Calculated properties

* amorphous InGaZnO4 of low density (5.24 g/cm³), O atom (neighbours Ga at 1.86 Å (which has 3 O), Zn at 1.87 Å (4 O), In at 2.06 Å (6 O); 2.84 Å from the defect) at an O vacancy (charge 0; the missing O was bonded to 1 In, 1 Ga and 1 Zn; nearest metals Ga at 1.4 Å, Zn at 1.8 Å, In at 2.2 Å, Zn at 3.0 Å and In at 3.5 Å), 1 eV broadening, energy scale calibrated to ZnO's measured peak: LAK with a full core hole on r²SCAN geometries (remark: not checked against measurements; a learned potential made the glass) X-ray absorption cross-section σ at O K-edge peak 1 of 2 1.07 Mb, absolute height of the 2nd of 2 peaks in the oxygen K-edge absorption spectrum 0.79 Mb